Sc$_{4}$RuCu$_{2}$Ga(10$\bar{1}$0) in R$\bar{3}$m, no. 166, 3.9 Å thin film by HSE06 hybrid DFT (remark: doubtful: it includes the strain energy of another functional's geometry) -> surface energy per unit area 1.59 J m⁻²
Ca$_{2}$BiF(100) in P2$_{1}$/c, no. 14, 8.8 Å thin film by HSE06 hybrid DFT -> surface energy per unit area 0.47 J m⁻²
Mg$_{4}$Pd$_{5}$Bi(101) in P4/mmm, no. 123, 9.5 Å thin film by MACE-MPA-0 (machine-learned potential) -> surface energy per unit area 1.19 J m⁻²
SnSe$_{3}$(100) in P2$_{1}$/m, no. 11, 5.6 Å thin film by DFT (PBEsol) -> surface energy per unit area 0.14 J m⁻²